- CuAgAuPd (space group P4mm), (110) face, 6.1 Å thick: DFT (LDA) (remark: doubtful: it includes the strain energy of another functional's geometry) surface energy γ 1.8 J/m^2
- Pt₂La₅ (space group C2/c), (001) face, 10.8 Å thick: PET-OMAD-S (machine-learned potential) surface energy γ 0.8 J/m^2
- PtMo₂Nb (space group Ama2), (110) face, 10.2 Å thick: r2SCAN+SOC (remark: doubtful: it includes the strain energy of another functional's geometry) surface energy γ 2.7 J/m^2
- CuNiZr₂ (space group P2₁/m), (001) face, 17.8 Å thick: DFT-PBEsol surface energy γ 2.1 J/m^2
- AlNaSe₂ (space group I4̄2d), (110) face, 11.7 Å thick: rev-vdW-DF2 (remark: doubtful: it includes the strain energy of another functional's geometry) surface energy γ 0.5 J/m^2
- NiIrCr (space group P2₁/m), (010) face, 10.4 Å thick: TM (remark: doubtful: it includes the strain energy of another functional's geometry) surface energy γ 3.0 J/m^2
- Al₁₂V (space group Im3̄), (001) face, 7.5 Å thick: DFT-PBEsol surface energy γ 1.2 J/m^2
- FrCuO (space group Cmcm), (100) surface, 6.1 Å film: PET-MAD-S 1.6 (machine-learned potential) surface energy γ 0.2 J/m^2
- Fr₄OCl₂ (space group I4/mmm), (100) face, 8.7 Å thick: HISS (remark: doubtful: it includes the strain energy of another functional's geometry) surface energy γ 0.1 J/m^2
- Ni₈Ir₂Fe (space group C2/m), (110) face, 6.8 Å thick: MACE-MPA-0 (machine-learned potential) surface energy γ 2.6 J/m^2
- Ge2SeTe (space group Cm), (010) surface, 4.0 Å film: vdW-DF3-opt2 (remark: doubtful: it includes the strain energy of another functional's geometry) surface energy γ 0.4 J/m^2
- RuTa₅ (space group P4/mmm), (110) face, 11.3 Å thick: HSEsol+SOC (remark: doubtful: it includes the strain energy of another functional's geometry) surface energy γ 3.0 J/m^2
- AuRh₂Zr₂ (space group P4/mbm), (100) face, 11.0 Å thick: r2SCAN+SOC (remark: doubtful: the cells may differ in a second way, such as a distortion that only some of them made, so their differences needn't come from the stated change) surface energy γ 1.9 J/m^2
- Ti3AlO (space group Cmcm), (110) surface, 8.7 Å film: SevenNet-l3i5 (machine-learned potential) surface energy γ 1.5 J/m^2
- PtAgCu5Al (space group R3m), (11-20) surface, 6.2 Å film: PET-OMat-S (machine-learned potential) surface energy γ 1.3 J/m^2
- In₂IrLa (space group Cmcm), (001) face, 16.3 Å thick: DFT (r2SCAN) surface energy γ 1.1 J/m^2
- LiPoO2Br (space group P21/m), (010) surface, 6.1 Å film: DFT-PBEsol surface energy γ 0.5 J/m^2
- GaSc₄N₅ (space group Immm), (001) face, 7.8 Å thick: optPBE-vdW (remark: doubtful: it includes the strain energy of another functional's geometry) surface energy γ 3.1 J/m^2
- TlMnAsI6 (space group P312), (11-20) surface, 11.0 Å film: DFT (r2SCAN) (remark: doubtful: it includes the strain energy of another functional's geometry) surface energy γ 0.1 J/m^2
- GdTiO3 (space group Pnma), (001) surface, 10.7 Å film: DFT-PBEsol surface energy γ 1.4 J/m^2
- Pd2B (space group Pnnm), (110) surface, 10.4 Å film: vdW-DF (remark: doubtful: it includes the strain energy of another functional's geometry) surface energy γ 1.2 J/m^2
- Co₃FeSc₄ (space group I4/mmm), (100) face, 4.3 Å thick: DFT-PBEsol surface energy γ 1.7 J/m^2
- OsTe₂ (space group Pnnm), (100) face, 21.1 Å thick: SCAN (remark: doubtful: it includes the strain energy of another functional's geometry) surface energy γ 1.8 J/m^2
- SnPb₃S₃Se (space group R3m), (112̄0) face, 8.4 Å thick: PET-OMAD-S (machine-learned potential) surface energy γ 0.3 J/m^2